| Crystal | Symmetry | System | Functional | Remark | Result |
|---|---|---|---|---|---|
| olivine-type Mg<sub>2</sub>SiS<sub>4</sub> | - | electrons | r²SCAN + spin-orbit coupling | - | peak thermoelectric power factor per relaxation time at 300 K 5.7 ×10¹⁰ W/(m K² s) |
| monoclinic Ag<sub>3</sub>SnP<sub>7</sub> | P2<sub>1</sub>/m | holes | r²SCAN + spin-orbit coupling | The undoped crystal's own electrons and holes change the coefficient by 10 μV/K or more up to 10¹⁸ per cm³ at 600 K and up to 10¹⁹ at 900 K, and the second set's often at heavier doping and lower temperature too. Those values hang on the gap, and on giving electrons and holes the same relaxation time. r2SCAN usually makes a gap too narrow. HSE06 gives these bands a gap of 1.09 eV | maximum S²σ/τ at 300 K for abs(S) ≥ 100 μV/K 8.7 ×10¹⁰ W/(m K² s) |
| hexagonal Ca<sub>4</sub>Cu<sub>3</sub>Zn<sub>2</sub>P<sub>5</sub> | P6<sub>3</sub>/mmc | holes | r²SCAN + spin-orbit coupling | The undoped crystal's own electrons and holes change the coefficient by 10 μV/K or more up to 10¹⁹ per cm³ at 300 K, up to 10¹⁹ at 600 K and up to 10²⁰ at 900 K, and the second set's often at heavier doping and lower temperature too. Those values hang on the gap, and on giving electrons and holes the same relaxation time. r2SCAN usually makes a gap too narrow. HSE06 gives these bands a gap of 0.59 eV | peak thermoelectric power factor per relaxation time at 300 K 5.4 ×10¹⁰ W/(m K² s); peak thermoelectric power factor per relaxation time at 600 K 9.1 ×10¹⁰ W/(m K² s); peak thermoelectric power factor per relaxation time at 900 K 18 ×10¹⁰ W/(m K² s) |
| Ba3Te4O11 | P-1 | electrons | HSE06 + spin-orbit coupling | - | peak thermoelectric power factor per relaxation time at 900 K 5.4 ×10¹⁰ W/(m K² s) |
| InGa5As4 | R3m | electrons | HSE06 + spin-orbit coupling | - | peak thermoelectric power factor per relaxation time at 600 K 0.34 ×10¹⁰ W/(m K² s) |
| Cs2Hg3S4 | Ibam | holes | HSE06 + spin-orbit coupling | The holes are so heavy that they may hop rather than move in bands, which the calculation assumes | peak thermoelectric power factor per relaxation time at 300 K 11 ×10¹⁰ W/(m K² s) |
| monoclinic Pb<sub>4</sub>Zr<sub>3</sub>TiO<sub>12</sub> | Cm | holes | HSE06 + spin-orbit coupling | - | peak thermoelectric power factor per relaxation time at 900 K 64 ×10¹⁰ W/(m K² s) |
| Sr2ZnGe2O7 | P-421m | holes | HSE06 + spin-orbit coupling | The holes are so heavy that they may hop rather than move in bands, which the calculation assumes | peak thermoelectric power factor per relaxation time at 300 K 13 ×10¹⁰ W/(m K² s); peak thermoelectric power factor per relaxation time at 600 K 16 ×10¹⁰ W/(m K² s); peak thermoelectric power factor per relaxation time at 900 K 16 ×10¹⁰ W/(m K² s) |
| tetragonal Cd<sub>2</sub>SnSiAs<sub>4</sub> | I-42m | electrons | HSE06 + spin-orbit coupling | - | peak thermoelectric power factor per relaxation time at 300 K 3.5 ×10¹⁰ W/(m K² s); peak thermoelectric power factor per relaxation time at 600 K 12 ×10¹⁰ W/(m K² s); peak thermoelectric power factor per relaxation time at 900 K 26 ×10¹⁰ W/(m K² s) |
| hexagonal Sr<sub>2</sub>Zn<sub>2</sub>Sb<sub>2</sub>O | P6<sub>3</sub>/mmc | holes | HSE06 + spin-orbit coupling | - | peak thermoelectric power factor per relaxation time at 300 K 2.5 ×10¹⁰ W/(m K² s); peak thermoelectric power factor per relaxation time at 600 K 6.9 ×10¹⁰ W/(m K² s); peak thermoelectric power factor per relaxation time at 900 K 14 ×10¹⁰ W/(m K² s) |
| rhombohedral ZnTiO<sub>3</sub> | R-3c | holes | HSE06 + spin-orbit coupling | - | peak thermoelectric power factor per relaxation time at 300 K 19 ×10¹⁰ W/(m K² s); peak thermoelectric power factor per relaxation time at 600 K 55 ×10¹⁰ W/(m K² s); peak thermoelectric power factor per relaxation time at 900 K 82 ×10¹⁰ W/(m K² s) |
| hexagonal SiO<sub>2</sub> | P6<sub>3</sub>22 | holes | r²SCAN + spin-orbit coupling | - | peak thermoelectric power factor per relaxation time at 600 K 38 ×10¹⁰ W/(m K² s); peak thermoelectric power factor per relaxation time at 900 K 45 ×10¹⁰ W/(m K² s) |
| rhombohedral SrCa<sub>2</sub>(PO<sub>4</sub>)<sub>2</sub> | R-3m | electrons | HSE06 + spin-orbit coupling | - | peak thermoelectric power factor per relaxation time at 300 K 14 ×10¹⁰ W/(m K² s); peak thermoelectric power factor per relaxation time at 600 K 33 ×10¹⁰ W/(m K² s); peak thermoelectric power factor per relaxation time at 900 K 54 ×10¹⁰ W/(m K² s) |
| trigonal BiAlTeO<sub>6</sub> | P-31c | holes | r²SCAN + spin-orbit coupling | - | peak thermoelectric power factor per relaxation time at 300 K 9.9 ×10¹⁰ W/(m K² s) |
| trigonal HgTe | P3<sub>2</sub>21 | electrons | HSE06 + spin-orbit coupling | - | peak thermoelectric power factor per relaxation time at 900 K 68 ×10¹⁰ W/(m K² s) |
| trigonal YAg<sub>2</sub>ScO<sub>4</sub> | P-3m1 | electrons | HSE06 + spin-orbit coupling | - | peak thermoelectric power factor per relaxation time at 600 K 12 ×10¹⁰ W/(m K² s); peak thermoelectric power factor per relaxation time at 900 K 26 ×10¹⁰ W/(m K² s) |